Simulation summary

Y$_2$S$_3$ (No. 167)
functional: r2SCAN
formation energy: -2.39 eV per atom
expt.: Y2S3 (P21/m): formation enthalpy = -1180 kJ/mol (298 K)

Na2Bi4O7 (C2/c)
functional: r2SCAN
formation energy: -1.40 eV per atom

DyFe4Be (P6/mmm)
functional: r2SCAN
formation energy: -0.04 eV per atom

TbCd$_3$ (No. 194)
functional: r2SCAN
formation energy: -0.34 eV per atom